Simulation summary

According to HSE, fergusonite lutetium niobate (space group C2/c, #15) has a calculated E_gap of 5.23 eV.
At the HSE level, ordered Ga0.5Al1.5Te3 (space group P1, #1) shows a calculated E_gap of 1.30 eV.
At the anisotropic Eliashberg theory in PBEsol level, Mo7Si (space group Pm-3, #200) shows a superconducting transition temperature from anisotropic Eliashberg theory of 10.8 K.
At the r2SCAN+rVV10 level, InAuCd2Te4 (space group I-42m, #121) shows a total magnetic moment per atom of 0.00 μB/atom.
According to r2SCAN+rVV10, In2NaRbTe4 (space group P4/mcc, #124) has a B0 of 22 GPa.
At the r2SCANh level, LaNF2 (space group Immm) (remark: without LO-TO splitting) shows a highest optical phonon frequency at Γ of 1554 cm⁻¹.
At the r2SCAN+U level, InV3O9 (space group P21/m) shows a cell volume per atom of 12.5 A^3/atom.
According to r2SCAN+rVV10, PtNiS2Cl2 (space group P2/m, #10) (remark: without scattering by spins) has an aa component of the lattice thermal conductivity tensor at room temperature (BTE with r2SCAN force constants) of 20.00 W/(m·K), a BTE-calculated b-direction phonon thermal conductivity κph at room temperature in r2SCAN of 24.05 W/(m·K), a κL along c at room temperature (r2SCAN-BTE) of 1.18 W/(m·K), a mean κ_lat at room temperature with no phonon–isotope scattering (r2SCAN phonon BTE) of 15.37 W/(m·K) and a κ_lat along the highest-conductivity axis (T = 300 K, r2SCAN+rVV10) of 24.1 W/(m·K).
According to r²SCAN, scandium tantalate (space group Cmmm, #65) has a shear modulus μ of 102 GPa and a Young's modulus of 263 GPa.
According to r²SCAN, BiAgNdLi2 (space group P4/nmm, #129) (remark: 4f moments left out) has a total magnetic moment per atom of 0.00 μB/atom.
At the r2SCAN+rVV10, quasi-harmonic to first order level, ZnIn2GeN4 (space group I-4) shows a direction-averaged linear expansion coefficient αL(300 K) computed with the r2SCAN functional of 4.1 ppm/°C, an average linear thermal expansion coefficient from 300 to 1000 K calculated with r2SCAN of 5.5 ppm/°C, a Grüneisen γ (300 K, r²SCAN) of 0.85 and an αV BT (300 K, r²SCAN) of 1.97 MPa/K.
At the Boltzmann equation in PET-MAD, on a structure that the potential relaxed and DFT didn't level, Al4MgAs4Se (space group I-4, #82) (temperature: 300) shows a relative coherence contribution to the lattice thermal conductivity at room temperature (BTE, machine-learned potential) of 0.43 %, a relative weight of the four-phonon channel in the scattering of phonons that carry heat, from MLIP-based Boltzmann transport at room temperature of 9.0 %, a κ-weighted median phonon MFP (MLIP, BTE, 300 K) of 261.7 nm, a κ_lat (a axis, 300 K, MLIP-BTE) of 26.79 W/(m·K), a κL along b at room temperature (BTE, MLIP) of 26.79 W/(m·K) and a lattice thermal conductivity κL in the c direction at room temperature from the phonon BTE with a machine learning interatomic potential of 25.64 W/(m·K).